a collision-limit estimate on PBE0-D3(BJ) with Lindemann falloff predicts that the gas-phase reaction Al(N(CH3)2)2Br → Al(N(CH3)2)2 + Br (remark: not checked against measurements) has a log10 of an upper bound on the rate constant in s⁻¹ (300 °C, in 100 Pa of N2) of -22.2.
scalar-relativistic Hartree-Fock gives the Se–Pd pair (neutral atoms, isolated) (lowest electronic state found, head-on collision, by centre-of-mass energy) (remark: not checked against measurements) a distance of closest approach (at 1000 eV) of 0.641 Å and a distance of closest approach (at 3000 eV) of 0.4615 Å.